{"formula": "AlCoAg₂F₇", "sg": "Imma", "xc": "DFT-PBEsol", "calculated energy gap between occupied and unoccupied states [eV]": 0.169}
{"formula": "Ge₇Si₉", "sg": "Cm", "case": "neutral missing silicon atom (site 3 of 9), 48 atoms/cell", "xc": "GFN1-xTB (tight binding)", "calculated energy gap between occupied and unoccupied states [eV]": 0.000}
{"formula": "hexagonal perovskite Nb₄Ba₅O₁₅", "case": "aluminum on the niobium site (3-fold site), 1/4 substitution", "xc": "hybrid DFT (HSE06)", "calculated energy gap between occupied and unoccupied states [eV]": 1.742, "total spin moment ms of the cell [μB]": 2, "max. atomic spin moment ms [μB]": 0.607}
{"formula": "In₇P₅Sb₂", "sg": "P1", "case": "neutral missing phosphorus atom (site 4 of 5), 28 atoms/cell", "xc": "hybrid DFT (HSE06)", "calculated energy gap between occupied and unoccupied states [eV]": 0.000}
{"formula": "rhombohedral barium cyanamide", "case": "boron on the carbon site, 1/12 substitution", "xc": "DD-PBE0", "calculated energy gap between occupied and unoccupied states [eV]": 2.899, "total spin moment ms of the cell [μB]": 1, "max. atomic spin moment ms [μB]": 0.286}
{"formula": "Mo2STe3", "sg": "P-6m2", "case": "neutral Mo-on-Te antisite (site 1 of 3), 48-atom cell", "xc": "rVV10", "remark": "doubtful: the moment doesn't fit the electron count, so bands are partly filled on this k-mesh", "calculated energy gap between occupied and unoccupied states [eV]": 0.000}
{"formula": "Zn₃HgCd₂Se₆", "sg": "P3m1", "case": "antimony on the cadmium site (site 2 of 2), doped with 25% antimony", "xc": "DFT (r2SCAN)", "calculated energy gap between occupied and unoccupied states [eV]": 0.000}
{"formula": "inverse perovskite InTi₃N", "case": "oxygen on the nitrogen site, 1/8 substitution", "xc": "hybrid DFT (HSE06)", "calculated energy gap between occupied and unoccupied states [eV]": 0.000}
{"formula": "Al₂Ga₅As₃Sb₄", "sg": "Imm2", "case": "tin on the gallium site (next to 3 As and 1 Sb), 1/10 substitution", "xc": "vdW-DF3-opt2", "calculated energy gap between occupied and unoccupied states [eV]": 0.000}
{"formula": "MoMgN₂", "sg": "P6₃/mmc", "case": "gold on the molybdenum site, 1/8 substitution", "xc": "BEEF-vdW", "calculated energy gap between occupied and unoccupied states [eV]": 0.000}
{"formula": "Ge₉Si₇", "sg": "R3m", "case": "neutral missing germanium atom (site 1 of 9), 48 atoms/cell", "xc": "DFT-PBEsol", "calculated energy gap between occupied and unoccupied states [eV]": 0.000}
{"formula": "SnCdK₂", "sg": "Cmcm", "case": "neutral tin on the cadmium site, 32 atoms/cell", "xc": "hybrid DFT (HSE06)", "remark": "doubtful: the moment doesn't fit the electron count, so bands are partly filled on this k-mesh", "calculated energy gap between occupied and unoccupied states [eV]": 0.000, "total spin moment ms of the cell [μB]": 1.002, "max. atomic spin moment ms [μB]": 0.141}